DFT results

| Crystal | Space group | Case | Functional | Volume [A^3/atom] |
|---|---|---|---|---|
| orthorhombic Nb3Ni2Si3 | Cmcm | without spin polarization | DFT (PBE) | 14.1 |